Relaxed structures from a DFT study of these cases:
- an N vacancy with added 2 H near the interface of Al2SiO5 on GaN(0001)
- an N vacancy near the interface of Al2SiO5 on GaN(0001)

They can include metastable forms and reference structures, such as a clean host or a free molecule. Learned potentials proposed many of the starting structures, and made any amorphous part.

A periodic cell (Al30Ga75H6N74O76Si15, charge -3), relaxed in r2SCAN:
276
Lattice="11.4785 0 0 -0.4415 11.47 0 0.5053 -0.5656 23.5528" pbc="T T T"
N 3.594 0.931 0.001
N 0.473 1.669 0.038
N 10.287 7.853 0.04
N 7.243 8.614 0.021
N 1.005 10.142 0.014
N 9.391 10.876 0.049
N 2.699 3.973 0.065
N 8.083 5.562 0.052
Ga 8.464 0.729 0.49
Ga 5.393 1.503 0.48
Ga 7.578 3.743 0.542
Ga 3.643 7.542 0.545
Ga 10.694 3.01 0.643
Ga 4.511 4.53 0.57
Ga 1.422 5.305 0.626
Ga 9.882 6.012 0.607
Ga 6.704 6.835 0.619
Ga 0.59 8.339 0.647
Ga 5.854 9.845 0.558
Ga 2.828 10.564 0.586
Ga 2.251 2.198 0.676
Ga 8.941 9.09 0.714
Ga -0.325 11.383 0.706
N 8.486 0.693 2.462
N 5.405 1.457 2.454
N 7.607 3.753 2.497
N 4.515 4.513 2.529
N 3.62 7.568 2.525
N 5.851 9.882 2.513
N 2.764 10.622 2.538
N 2.296 2.2 2.595
N 10.696 2.99 2.578
N 1.431 5.304 2.568
N 9.833 6.047 2.557
N 6.727 6.817 2.568
N 0.569 8.338 2.575
N 8.953 9.102 2.625
N -0.337 11.379 2.617
Ga 6.728 0.191 3.147
Ga 5.84 3.243 3.146
Ga 3.653 0.931 3.182
Ga 0.53 1.703 3.24
Ga 8.915 2.474 3.167
Ga 2.758 4.007 3.187
Ga 11.149 4.774 3.217
Ga 8.053 5.535 3.183
Ga 4.952 6.297 3.18
Ga 1.889 7.068 3.237
Ga 10.282 7.822 3.235
Ga 7.161 8.599 3.209
Ga 4.086 9.348 3.182
Ga 1.013 10.119 3.238
Ga 9.36 10.9 3.224
N 6.743 0.177 5.1
N 3.642 0.938 5.135
N 8.932 2.471 5.12
N 5.845 3.253 5.094
N 2.751 4 5.137
N 8.057 5.535 5.138
N 4.95 6.296 5.137
N 4.076 9.357 5.143
N 0.536 1.693 5.177
N 11.154 4.764 5.159
N 1.877 7.065 5.181
N 10.279 7.833 5.18
N 7.164 8.595 5.158
N 1.001 10.123 5.184
N 9.38 10.885 5.165
Ga 5.424 1.466 5.72
Ga 11.584 -0.091 5.84
Ga 8.5 0.691 5.781
Ga 2.308 2.219 5.78
Ga 10.694 2.98 5.789
Ga 7.606 3.745 5.763
Ga 4.515 4.511 5.78
Ga 1.443 5.274 5.809
Ga 9.827 6.041 5.785
Ga 6.712 6.805 5.779
Ga 3.647 7.578 5.814
Ga 0.567 8.345 5.843
Ga 8.93 9.1 5.808
Ga 5.835 9.872 5.79
Ga 2.765 10.631 5.828
N 5.443 1.481 7.637
N 8.524 0.691 7.727
N 2.279 2.213 7.726
N 10.701 2.98 7.736
N 7.61 3.745 7.716
N 4.498 4.504 7.735
N 9.837 6.04 7.729
N 6.697 6.802 7.731
N 5.82 9.876 7.744
N 11.573 -0.105 7.8
N 1.444 5.269 7.758
N 3.641 7.581 7.762
N 0.576 8.355 7.796
N 8.925 9.09 7.764
N 2.751 10.654 7.807
Ga 6.739 0.207 8.318
Ga 3.673 0.994 8.308
Ga 8.052 5.542 8.312
Ga 0.519 1.689 8.408
Ga 8.94 2.478 8.37
Ga 5.834 3.242 8.361
Ga 2.747 3.97 8.423
Ga 11.158 4.755 8.369
Ga 4.931 6.279 8.411
Ga 1.893 7.049 8.418
Ga 10.277 7.826 8.378
Ga 7.141 8.589 8.378
Ga 9.357 10.863 8.438
Ga 4.057 9.357 8.463
Ga 0.998 10.137 8.514
H 4.057 1.421 9.822
N 6.809 0.211 10.229
N 8.065 5.559 10.242
N 8.929 2.503 10.333
N 5.838 3.262 10.318
N 11.164 4.743 10.329
N 10.278 7.788 10.318
N 7.104 8.57 10.324
N 0.394 1.661 10.361
N 2.727 3.857 10.377
N 4.905 6.245 10.371
N 1.895 6.996 10.358
N 4.013 9.359 10.411
N 9.308 10.823 10.428
N 0.914 10.076 10.508
Ga 2.278 1.845 10.908
Ga 7.597 3.808 10.851
Ga 9.825 6.024 10.857
Ga 6.684 6.773 10.883
Ga 5.802 9.923 10.898
Ga 8.486 0.716 10.96
Ga 5.533 1.438 10.981
Ga 10.677 3 10.984
Ga 4.461 4.459 11.022
Ga 1.467 5.202 10.968
Ga 0.563 8.255 10.961
Ga 8.882 8.998 11.015
Ga 11.484 -0.107 11.058
Ga 3.627 7.551 11.137
Ga 2.709 10.688 11.283
H 4.399 0.42 11.449
H 8.972 8.617 12.5
O 5.996 10.443 12.605
O 7.648 3.879 12.706
O 9.806 5.728 12.729
O 6.824 6.415 12.679
O 8.393 1.123 12.845
O 2.207 2.231 12.8
O 0.948 8.137 12.803
O 11.108 0.377 12.936
O 5.554 1.956 12.868
O 11.044 3.166 12.916
O 4.154 4.185 12.915
O 1.192 5.437 12.877
O 3.582 7.043 12.914
O 3.259 10.03 12.994
Al 7.19 2.329 13.435
Al 0.619 1.818 13.514
Al 11.14 4.842 13.483
Al 8.197 5.48 13.502
Al 3.885 2.25 13.564
Al 2.126 6.687 13.769
Al 9.527 0.203 13.889
O 8.127 10.126 14.007
Si 6.435 10.119 14.079
Si 0.532 8.823 14.211
Al 6.306 7.053 14.261
Si 4.244 4.776 14.436
Si 2.866 10.694 14.379
O 3.525 0.796 14.475
O 10.471 8.862 14.501
O 1.27 10.23 14.503
O 8.086 7.059 14.627
O 5.929 8.677 14.581
Al 8.798 8.653 14.829
O 8.715 4.532 14.9
O 5.523 5.615 14.865
O 7.219 2.389 15.117
O 4.054 3.246 15.129
O 2.924 5.522 15.113
O 1.153 7.557 15.122
O 6.469 -0.275 15.183
O 0.783 1.765 15.199
O 11.188 5.252 15.274
O 9.759 0.722 15.495
O 3.529 10.267 15.886
Si 9.754 4.77 16.026
Al 0.09 6.765 16.445
O 8.603 9.246 16.411
Al 1.032 0.804 16.541
Al 5.579 -0.35 16.648
Si 6.67 2.442 16.572
O 5.282 1.548 16.813
Al 3.593 2.453 16.75
O 10.095 3.362 16.822
O 0.744 10.581 16.925
Al 9.47 1.39 17.011
O 1.79 3.53 16.969
Al 2.78 5.081 16.954
O 9.698 6.123 16.964
O 2.677 0.992 17.239
O 6.605 3.901 17.208
O 1.456 6.196 17.434
O 11.149 8.148 17.44
Al 2.636 10.655 17.412
O 7.746 1.592 17.53
Al 11.714 3.237 17.658
O 4.009 3.921 17.749
O 3.884 6.634 17.68
O 6.708 6.795 17.713
Si 8.128 9.714 17.824
O 6.513 10.142 17.757
O 11.309 1.394 17.872
Si 0.375 9.423 18.014
O 9.352 -0.272 18.232
Al 8.427 6.745 18.222
O 2.014 9.07 18.23
O 4.192 10.85 18.234
Si 5.319 6.917 18.505
Al 2.409 7.338 18.456
Al 5.567 4.1 18.585
O 8.432 8.454 18.811
O 11.307 4.12 19.096
Al 10.734 0.167 19.246
O 4.958 8.325 19.242
Al 5.43 10.085 19.214
O 11.205 10.195 19.236
O 8.815 5.309 19.258
Al 7.543 1.741 19.381
O 9.174 2.545 19.368
O 5.385 5.605 19.53
O 6.2 2.829 19.616
Si 9.762 4.085 19.623
O 7.075 0.099 19.953
O 2.061 6.961 20.054
O 10.683 0.914 20.89
O 5.352 10.026 21.064
O 10.13 3.798 21.246
O 1.744 -0.371 21.27
O 7.69 2.013 21.305
O 1.42 2.571 21.277
O 2.328 4.733 21.29
O 9.389 7.326 21.267
O 6.361 7.509 21.314
O 2.937 9.058 21.328
O 8.038 9.862 21.302
O 4.613 2.637 21.383
O 0.239 6.008 21.431
O 0.25 8.637 21.426
Si 6.247 2.952 21.504
O 6.708 4.494 21.467
Al 5.681 5.888 21.505
Si 2.443 6.358 21.491
O 4.066 6.69 21.472
Al 4.612 8.448 21.533
Si 6.756 10.813 21.462
Al 9.45 2.142 21.554
Al 0.46 4.237 21.57
Al 0.837 0.995 21.744
Al 7.933 8.152 21.684
Al 3.051 3.211 21.78
Si 10.872 7.315 21.839
Si 1.527 9.595 21.799
H 4.049 0.364 22.533
H 8.55 5.014 22.585
H 9.903 10.233 22.583
N 7.184 -0.326 23.22
N 2.317 6.532 23.34
N 9.476 1.941 23.423
N 6.319 2.705 23.384
N 11.699 4.174 23.494
N 5.481 5.729 23.503
N 4.636 8.74 23.475

A periodic cell (Al30Ga75H6N74O76Si15, charge -2, net moment 1 μB), relaxed in r2SCAN:
276
Lattice="11.4785 0 0 -0.4415 11.47 0 0.5053 -0.5656 23.5528" pbc="T T T"
N 3.591 0.924 0.01
N 0.47 1.662 0.042
N 10.281 7.845 0.047
N 7.242 8.608 0.025
N 0.997 10.135 0.021
N 2.698 3.964 0.073
N 8.079 5.554 0.061
N 9.383 10.872 0.059
Ga 8.461 0.726 0.5
Ga 5.388 1.497 0.489
Ga 7.576 3.735 0.548
Ga 3.642 7.532 0.537
Ga 10.69 3.001 0.648
Ga 4.511 4.519 0.576
Ga 1.419 5.293 0.63
Ga 9.879 6.004 0.609
Ga 6.702 6.83 0.62
Ga 0.585 8.33 0.645
Ga 5.853 9.836 0.556
Ga 2.822 10.555 0.582
Ga 2.246 2.19 0.68
Ga 8.938 9.084 0.718
Ga -0.332 11.38 0.707
N 8.477 0.691 2.475
N 5.401 1.449 2.462
N 7.605 3.744 2.507
N 4.513 4.503 2.538
N 3.617 7.557 2.518
N 5.853 9.882 2.512
N 2.758 10.615 2.537
N 2.293 2.193 2.599
N 10.694 2.98 2.587
N 1.429 5.295 2.573
N 9.83 6.039 2.561
N 6.727 6.816 2.571
N 0.562 8.328 2.57
N 8.95 9.104 2.631
N -0.347 11.382 2.618
Ga 6.72 0.188 3.163
Ga 3.648 0.925 3.182
Ga 8.915 2.468 3.182
Ga 5.839 3.233 3.155
Ga 2.755 3.997 3.192
Ga 11.145 4.766 3.219
Ga 8.049 5.53 3.183
Ga 4.951 6.291 3.173
Ga 1.886 7.063 3.23
Ga 10.275 7.817 3.232
Ga 7.158 8.6 3.211
Ga 4.088 9.336 3.162
Ga 0.997 10.113 3.218
Ga 9.354 10.902 3.234
Ga 0.532 1.699 3.252
N 6.727 0.182 5.119
N 3.636 0.925 5.131
N 8.934 2.465 5.137
N 5.844 3.241 5.105
N 2.75 3.991 5.144
N 8.051 5.533 5.136
N 4.954 6.296 5.126
N 4.087 9.339 5.111
N 0.548 1.694 5.193
N 11.148 4.757 5.16
N 1.872 7.065 5.171
N 10.266 7.83 5.175
N 7.158 8.605 5.16
N 0.969 10.115 5.151
N 9.37 10.898 5.179
Ga 11.582 -0.087 5.849
Ga 8.48 0.693 5.811
Ga 5.401 1.463 5.751
Ga 2.324 2.209 5.808
Ga 10.701 2.972 5.808
Ga 7.607 3.743 5.768
Ga 4.518 4.514 5.769
Ga 1.438 5.272 5.797
Ga 9.822 6.037 5.782
Ga 6.714 6.811 5.774
Ga 3.646 7.572 5.799
Ga 0.554 8.343 5.829
Ga 8.927 9.108 5.807
Ga 5.824 9.877 5.801
Ga 2.747 10.592 5.759
N 5.39 1.492 7.68
N 7.619 3.746 7.716
N 4.512 4.528 7.711
N 1.439 5.275 7.738
N 9.835 6.04 7.721
N 6.712 6.822 7.723
N 3.642 7.567 7.742
N 2.718 10.551 7.673
N 11.579 -0.086 7.818
N 8.482 0.696 7.763
N 2.34 2.204 7.774
N 10.726 2.967 7.76
N 0.556 8.352 7.777
N 8.926 9.113 7.759
N 5.805 9.892 7.76
Ga 3.658 0.863 8.309
Ga 8.053 5.549 8.314
Ga 6.681 0.233 8.378
Ga 0.583 1.7 8.445
Ga 8.952 2.482 8.384
Ga 5.831 3.267 8.359
Ga 2.769 4.015 8.407
Ga 11.16 4.762 8.367
Ga 4.95 6.294 8.395
Ga 1.885 7.06 8.394
Ga 10.264 7.831 8.364
Ga 7.144 8.613 8.379
Ga 4.037 9.342 8.444
Ga 9.352 10.89 8.445
Ga 1.004 10.128 8.488
H 3.767 0.286 9.761
N 8.079 5.587 10.24
N 6.572 0.332 10.303
N 8.988 2.503 10.343
N 5.867 3.366 10.288
N 11.164 4.765 10.322
N 4.964 6.296 10.342
N 1.878 7.083 10.328
N 10.272 7.82 10.299
N 7.131 8.632 10.325
N 0.673 1.708 10.412
N 2.752 4.133 10.351
N 4.059 9.259 10.408
N 9.298 10.912 10.426
N 0.96 10.128 10.507
Ga 7.633 3.82 10.848
Ga 9.827 6.049 10.858
Ga 6.723 6.823 10.886
Ga 0.537 8.311 10.943
Ga 5.797 9.955 10.908
Ga 8.367 0.753 10.962
Ga 5.148 1.656 10.954
Ga 2.573 2.279 10.986
Ga 10.771 2.987 10.977
Ga 4.521 4.559 11.038
Ga 1.423 5.333 10.967
Ga 8.908 9.062 11.01
Ga 11.526 -0.036 11.059
Ga 3.643 7.488 11.116
Ga 2.784 10.348 11.381
H 3.378 0.383 11.707
H 9.058 8.703 12.492
O 5.974 10.393 12.631
O 7.601 3.85 12.703
O 9.779 5.717 12.717
O 6.813 6.41 12.675
O 8.36 1.097 12.843
O 5.509 1.843 12.845
O 0.893 8.157 12.769
O 11.102 0.384 12.93
O 2.185 2.283 12.854
O 11.036 3.165 12.911
O 4.204 4.157 12.904
O 1.155 5.453 12.875
O 3.567 6.931 12.867
O 3.309 9.743 13.126
Al 7.135 2.283 13.408
Al 0.605 1.822 13.528
Al 11.11 4.84 13.487
Al 8.176 5.446 13.501
Al 3.871 2.167 13.571
Al 2.147 6.63 13.792
Al 9.508 0.184 13.876
O 8.118 10.095 14.023
Si 6.423 10.084 14.106
Si 0.514 8.789 14.204
Al 6.303 7.023 14.276
O 3.512 0.68 14.407
Si 4.262 4.719 14.433
Si 2.872 10.576 14.408
O 1.251 10.197 14.504
O 8.08 7.022 14.632
O 5.93 8.641 14.621
O 10.464 8.789 14.554
O 8.737 4.491 14.879
O 5.533 5.57 14.868
Al 8.783 8.62 14.856
O 7.155 2.382 15.092
O 4.045 3.185 15.118
O 2.941 5.477 15.11
O 1.17 7.525 15.097
O 6.455 -0.304 15.203
O 0.767 1.759 15.214
O 11.183 5.243 15.278
O 9.741 0.71 15.48
O 3.521 10.227 15.935
Si 9.747 4.754 16.029
Al 0.087 6.755 16.432
O 8.578 9.215 16.434
Al 1.031 0.785 16.542
Si 6.659 2.428 16.567
Al 5.568 -0.37 16.672
O 5.275 1.533 16.832
Al 3.588 2.447 16.772
O 10.091 3.349 16.831
O 0.74 10.566 16.938
Al 9.47 1.372 17
O 1.798 3.517 16.988
Al 2.783 5.072 16.96
O 9.679 6.107 16.963
O 2.675 0.979 17.236
O 6.615 3.886 17.209
O 1.455 6.187 17.425
O 11.149 8.13 17.439
Al 2.627 10.644 17.443
O 7.749 1.586 17.523
Al 11.713 3.221 17.661
O 4.022 3.923 17.744
O 3.879 6.632 17.693
O 6.697 6.787 17.73
Si 8.113 9.698 17.844
O 6.498 10.128 17.78
O 11.3 1.376 17.874
Si 0.364 9.407 18.022
O 9.339 -0.286 18.238
Al 8.42 6.734 18.228
O 2.001 9.06 18.255
O 4.18 10.849 18.268
Si 5.309 6.912 18.524
Al 2.396 7.327 18.46
Al 5.578 4.098 18.585
O 8.419 8.441 18.837
O 11.305 4.102 19.105
Al 10.724 0.153 19.248
Al 5.42 10.08 19.236
O 11.189 10.177 19.244
O 8.813 5.299 19.267
O 4.95 8.315 19.279
Al 7.537 1.728 19.377
O 9.165 2.533 19.398
O 5.379 5.594 19.545
O 6.2 2.824 19.625
Si 9.761 4.076 19.631
O 7.073 0.09 19.967
O 2.059 6.947 20.061
O 10.678 0.902 20.897
O 5.349 10.024 21.088
O 1.742 -0.379 21.276
O 7.678 1.991 21.322
O 1.419 2.561 21.286
O 10.13 3.794 21.258
O 2.327 4.72 21.301
O 9.387 7.311 21.277
O 6.359 7.497 21.327
O 2.933 9.045 21.341
O 8.039 9.861 21.321
O 4.612 2.618 21.396
O 0.246 6.001 21.447
O 0.245 8.629 21.435
Al 9.442 2.135 21.546
Si 6.245 2.939 21.508
O 6.707 4.481 21.481
Al 5.679 5.875 21.506
Si 2.437 6.345 21.498
O 4.062 6.677 21.488
Al 4.611 8.435 21.526
Si 6.755 10.808 21.476
Al 0.459 4.226 21.574
Al 0.832 0.985 21.745
Al 7.932 8.145 21.681
Al 3.051 3.199 21.785
Si 10.869 7.306 21.845
Si 1.522 9.586 21.803
H 4.049 0.36 22.541
H 8.545 5.002 22.594
H 9.889 10.23 22.593
N 7.182 -0.335 23.239
N 9.471 1.934 23.427
N 6.318 2.695 23.399
N 2.314 6.52 23.351
N 11.695 4.165 23.503
N 5.481 5.718 23.513
N 4.633 8.733 23.48

A periodic cell (Al30Ga75H6N74O76Si15, charge -2, net moment 1 μB), relaxed in r2SCAN:
276
Lattice="11.4785 0 0 -0.4415 11.47 0 0.5053 -0.5656 23.5528" pbc="T T T"
N 3.579 0.939 0.007
N 0.457 1.677 0.041
N 10.274 7.863 0.049
N 7.227 8.62 0.027
N 0.989 10.153 0.02
N 2.687 3.981 0.067
N 8.065 5.569 0.058
N 9.371 10.886 0.058
Ga 8.447 0.74 0.493
Ga 5.376 1.51 0.486
Ga 7.562 3.748 0.539
Ga 3.629 7.55 0.541
Ga 10.674 3.019 0.634
Ga 4.499 4.535 0.572
Ga 1.409 5.316 0.62
Ga 9.865 6.021 0.604
Ga 6.686 6.842 0.618
Ga 0.578 8.35 0.649
Ga 5.839 9.85 0.564
Ga 2.811 10.572 0.587
Ga 2.235 2.207 0.675
Ga 8.924 9.098 0.717
Ga -0.343 11.391 0.706
N 8.456 0.704 2.47
N 5.384 1.465 2.458
N 7.583 3.761 2.5
N 4.503 4.521 2.532
N 3.606 7.584 2.525
N 5.833 9.9 2.523
N 2.746 10.636 2.539
N 2.277 2.212 2.593
N 10.671 3.001 2.57
N 1.413 5.321 2.561
N 9.813 6.061 2.554
N 6.711 6.832 2.569
N 0.551 8.356 2.576
N 8.934 9.118 2.629
N -0.359 11.389 2.616
Ga 6.699 0.209 3.173
Ga 3.634 0.944 3.187
Ga 0.507 1.716 3.228
Ga 8.893 2.485 3.168
Ga 5.819 3.244 3.159
Ga 2.74 4.023 3.173
Ga 11.129 4.786 3.202
Ga 8.033 5.544 3.177
Ga 4.936 6.309 3.172
Ga 1.873 7.086 3.227
Ga 10.264 7.837 3.229
Ga 7.142 8.615 3.209
Ga 4.067 9.364 3.188
Ga 0.997 10.137 3.239
Ga 9.336 10.917 3.226
N 6.695 0.207 5.135
N 3.611 0.956 5.131
N 8.903 2.48 5.119
N 5.817 3.245 5.113
N 2.732 4.028 5.114
N 11.129 4.779 5.14
N 8.036 5.546 5.13
N 4.937 6.316 5.125
N 4.056 9.382 5.149
N 0.504 1.709 5.158
N 1.858 7.092 5.166
N 10.262 7.853 5.173
N 7.143 8.618 5.157
N 0.985 10.148 5.183
N 9.348 10.911 5.169
Ga 11.562 -0.071 5.832
Ga 8.459 0.709 5.8
Ga 5.353 1.476 5.805
Ga 2.28 2.243 5.756
Ga 10.668 2.995 5.772
Ga 7.58 3.755 5.761
Ga 4.498 4.528 5.76
Ga 1.418 5.299 5.775
Ga 9.808 6.058 5.77
Ga 6.699 6.822 5.769
Ga 3.631 7.595 5.798
Ga 0.551 8.372 5.834
Ga 8.913 9.12 5.799
Ga 5.814 9.893 5.804
Ga 2.747 10.664 5.854
N 2.222 2.281 7.662
N 10.661 3.002 7.716
N 7.586 3.755 7.709
N 4.495 4.526 7.705
N 1.41 5.317 7.713
N 9.823 6.063 7.71
N 6.698 6.822 7.718
N 3.635 7.587 7.74
N 11.559 -0.088 7.797
N 8.464 0.701 7.753
N 5.316 1.484 7.751
N 0.567 8.39 7.788
N 8.919 9.112 7.751
N 5.812 9.894 7.761
N 2.746 10.673 7.817
Ga 2.724 4.031 8.342
Ga 11.141 4.775 8.341
Ga 8.046 5.552 8.3
Ga 6.661 0.237 8.365
Ga 0.5 1.725 8.364
Ga 8.914 2.49 8.368
Ga 5.809 3.253 8.367
Ga 4.935 6.291 8.383
Ga 1.881 7.077 8.39
Ga 10.272 7.847 8.357
Ga 7.143 8.605 8.37
Ga 4.049 9.358 8.445
Ga 9.338 10.887 8.427
Ga 1.011 10.168 8.505
Ga 3.504 1.042 8.566
N 8.099 5.572 10.227
N 6.689 0.248 10.299
N 0.49 1.687 10.32
N 8.956 2.494 10.328
N 5.886 3.285 10.304
N 2.729 4.022 10.292
N 11.165 4.756 10.296
N 4.963 6.216 10.332
N 1.897 7.04 10.328
N 10.316 7.822 10.294
N 7.153 8.579 10.317
N 4.11 9.198 10.39
N 9.323 10.856 10.411
N 1.032 10.15 10.545
Ga 2.42 2.094 10.672
Ga 7.637 3.82 10.847
Ga 9.852 6.05 10.844
Ga 1.442 5.268 10.942
Ga 6.719 6.776 10.869
Ga 0.586 8.304 10.948
Ga 5.842 9.887 10.913
Ga 11.526 -0.061 11.035
Ga 8.462 0.721 10.966
Ga 10.722 2.996 10.956
Ga 4.489 4.454 10.99
Ga 8.923 9.021 11.006
Ga 5.519 1.533 11.13
Ga 3.665 7.435 11.102
Ga 2.876 10.336 11.346
H 4.075 0.228 11.411
H 4.042 2.122 11.437
H 9.048 8.645 12.486
O 2.202 2.036 12.607
O 5.99 10.401 12.623
O 7.699 3.867 12.702
O 9.834 5.732 12.707
O 6.847 6.404 12.66
O 0.93 8.127 12.775
O 11.139 0.328 12.905
O 8.475 1.093 12.85
O 11.077 3.145 12.88
O 4.165 4.109 12.861
O 1.19 5.418 12.855
O 3.596 6.92 12.868
O 5.718 1.864 12.979
O 3.298 9.751 13.078
Al 0.657 1.772 13.437
Al 3.921 2.162 13.398
Al 7.328 2.32 13.487
Al 11.143 4.817 13.478
Al 8.23 5.476 13.488
Al 2.151 6.63 13.766
Al 9.583 0.136 13.885
O 8.149 10.076 14.005
Si 6.455 10.072 14.093
Si 0.544 8.792 14.198
O 3.591 0.687 14.296
Al 6.307 7 14.255
Si 4.248 4.691 14.393
Si 2.896 10.6 14.364
O 10.488 8.806 14.53
O 1.28 10.204 14.486
O 8.092 7.017 14.624
O 5.942 8.627 14.585
O 5.532 5.532 14.813
Al 8.81 8.606 14.846
O 8.786 4.509 14.859
O 4.035 3.152 15.042
O 0.866 1.761 15.119
O 2.941 5.459 15.085
O 1.193 7.529 15.093
O 6.518 -0.321 15.202
O 7.402 2.336 15.174
O 11.217 5.243 15.269
O 9.864 0.648 15.495
O 3.55 10.252 15.886
Si 9.784 4.754 16.023
Al 0.108 6.759 16.423
O 8.585 9.199 16.421
Al 1.043 0.816 16.488
Al 5.602 -0.37 16.648
Si 6.737 2.417 16.582
Al 3.643 2.433 16.691
O 5.334 1.535 16.775
O 10.109 3.35 16.832
Al 2.779 5.059 16.933
O 0.758 10.596 16.916
Al 9.493 1.335 16.988
O 1.779 3.525 16.988
O 9.707 6.109 16.956
O 2.708 0.99 17.163
O 6.651 3.881 17.202
O 1.469 6.19 17.415
O 11.167 8.15 17.406
Al 2.646 10.66 17.394
O 7.79 1.569 17.569
Al 0.238 3.233 17.692
O 4.046 3.912 17.673
O 3.891 6.628 17.663
O 6.708 6.784 17.709
Si 8.134 9.69 17.835
O 6.524 10.13 17.776
O 11.322 1.386 17.863
Si 0.392 9.423 17.989
O 9.378 -0.304 18.224
Al 8.43 6.736 18.21
O 2.03 9.068 18.203
O 4.2 10.858 18.23
Al 2.418 7.335 18.435
Si 5.317 6.912 18.498
Al 5.582 4.097 18.558
O 8.439 8.435 18.828
O 11.305 4.117 19.131
Al 10.756 0.149 19.239
O 4.955 8.318 19.243
Al 5.426 10.078 19.217
O 11.233 10.181 19.229
O 8.812 5.314 19.261
Al 7.538 1.737 19.401
O 9.165 2.553 19.443
O 5.374 5.593 19.52
O 6.191 2.827 19.611
Si 9.757 4.098 19.648
O 7.082 0.092 19.968
O 2.058 6.968 20.035
O 10.68 0.91 20.884
O 5.342 10.024 21.07
O 1.743 -0.359 21.277
O 7.66 2.003 21.327
O 1.41 2.578 21.285
O 10.122 3.828 21.275
O 2.319 4.738 21.29
O 9.382 7.31 21.284
O 6.347 7.504 21.322
O 2.921 9.055 21.338
O 8.031 9.856 21.322
O 4.598 2.627 21.387
O 0.27 6.035 21.45
O 0.229 8.656 21.436
Al 9.434 2.155 21.526
Si 6.229 2.95 21.507
O 6.687 4.492 21.473
Al 5.659 5.886 21.497
Si 2.412 6.367 21.482
O 4.045 6.691 21.475
Al 4.597 8.446 21.533
Si 6.747 10.806 21.473
Al 0.455 4.246 21.568
Al 0.825 1.001 21.745
Al 7.922 8.143 21.685
Al 3.041 3.217 21.78
Si 10.865 7.327 21.849
Si 1.515 9.604 21.802
H 4.035 0.371 22.539
H 8.532 5.018 22.59
H 9.877 10.244 22.591
N 7.168 -0.327 23.233
N 2.306 6.542 23.347
N 9.458 1.947 23.412
N 6.302 2.709 23.395
N 11.685 4.186 23.496
N 5.465 5.734 23.508
N 4.622 8.75 23.481
